DFT results

## Li6NBr3 in I4/m, -4.5% uniaxial strain along [100]
r2SCAN results
calculated energy gap: 2.8 eV

## Al$_3$AsSb$_2$ in P3m1, trigonal
PBEsol results
second-order elastic constant C$_{33}$: 121.5 GPa
second-order elastic constant C$_{44}$: 24.53 GPa
ν$_H$: 0.277
Vickers hardness H$_V$ from an empirical formula: 4.611 GPa
polycrystalline longitudinal sound velocity: 4.914 km s⁻¹
v$_t$ (polycrystal): 2.731 km s⁻¹

## cerium monocarbide (CeC) in Fm$\bar{3}$m, cubic
PBEsol results
N(E) within ~0.2 eV of E$_F$: 0.892 states/eV per atom
⟨v$_F$⟩: 3.025 10⁵ m/s

## SrMg$_2$Bi$_2$ in P$\bar{3}$m1, trigonal
r2SCAN results
second-order elastic constant C$_{33}$: 65.33 GPa
second-order elastic constant C$_{44}$: 26.46 GPa

## LuAl$_3$O$_6$ in R3, rhombohedral
PBE results
CBM effective mass: 0.38 m₀

## Zr$_2$Mo$_5$CrN$_8$ in P2/m, monoclinic
vdW-DF2 results
volume per atom: 11 Å³ per atom

## ordered RuGe$_{0.5}$Si$_{0.5}$ in P2$_1$, monoclinic, under uniaxial strain of +4.5% in the [100] direction
MACE-MPA-0 (machine-learned potential) results
volume per atom: 14 Å³ per atom

## ordered Sn$_{1.5}$Si$_{1.5}$N$_4$ in Pm, monoclinic, biaxially strained by +2.4% in the (010) plane, cell otherwise fixed
revTPSS results
CBM effective mass: 0.25 m₀

## B$_3$P$_2$As in Cmc2$_1$, orthorhombic
r2SCAN results
hole eff. mass (directional harmonic avg.): 0.320 m₀

## CdMgZn2Se4 in P-42m, +2.4% biaxial strain in the (110) plane, other dimensions held
PET-OMat-S (machine-learned potential) results
E(ε) − E(0): 10.50 meV atom⁻¹
direction-averaged in-plane stress σ$_{ip}$ (positive for tension): 2.553 GPa

## half-Heusler NbFeBi in F$\bar{4}$3m, cubic
HSE06 results
calculated E$_g$ (direct): 2.106 eV

## ordered Ta$_{0.5}$Nb$_{0.5}$C in P$\bar{6}$, hexagonal
LDA results
remark: doubtful: it includes the strain energy of another functional's geometry
enthalpy of formation: -0.1 eV atom⁻¹